With r²SCAN, we obtain for Mn3CuAl4 in Pmmm (remark: doubtful: it includes the strain energy of another functional's geometry) a formation energy of -0.22 eV per atom.

With r²SCAN, we obtain for PtHg7 in Fm-3m a formation energy of 0.19 eV per atom.

With LDA, we obtain for Mn3GeSn2 in P6/mmm, hexagonal (ferromagnetic order) (remark: doubtful: it includes the strain energy of another functional's geometry) a formation energy of 0.13 eV per atom.

Calculations on VMnFeGa in P-43m, cubic with MACE-MPA-0 (machine-learned potential) yield a formation energy of -0.28 eV per atom.

Calculations on MnWP2 in P63/mmc, hexagonal with r²SCAN (remark: doubtful) yield a formation energy of -0.52 eV per atom.

Calculations on GaPbBi2 in Fm-3m, cubic with r²SCAN yield a formation energy of 0.22 eV per atom.

With mBEEF, we obtain for Pb2HfS4 in Pbam, orthorhombic (remark: doubtful: it includes the strain energy of another functional's geometry) a formation energy of -1.03 eV per atom.

Calculations on YPt2Ge2 in P4/nmm, tetragonal with SOGGA11 yield a formation energy of -1.04 eV per atom.

Calculations on Ga2AlN2Sb in P63mc, hexagonal with HSE06+D3(BJ) (remark: doubtful: it includes the strain energy of another functional's geometry) yield a formation energy of -0.30 eV per atom.

With HSE06, we obtain for MgCu2GeSe4 in I-4 a formation energy of -0.63 eV per atom.

With r²SCAN, we obtain for NbW2Se4Te2 in P3m1, trigonal (remark: doubtful: it includes the strain energy of another functional's geometry) a formation energy of -0.51 eV per atom.

Calculations on Mg2Cd2ZnSe5 in R3m, rhombohedral with SCAN+rVV10 (remark: doubtful: it includes the strain energy of another functional's geometry) yield a formation energy of -0.88 eV per atom.

With GGA-PBEsol, we obtain for Ca2Zr2N5 in P4/mmm a formation energy of -0.88 eV per atom.

With WC, we obtain for Sr2RuPt3Si4 in P-4m2, tetragonal a formation energy of -0.94 eV per atom.

Calculations on Mn2RuAuSb2 in P-4m2, tetragonal with mBEEF yield a formation energy of -0.28 eV per atom.

Calculations on WMo6 in I4/mmm, tetragonal with PET-OMat-S (machine-learned potential) yield a formation energy of 0.00 eV per atom.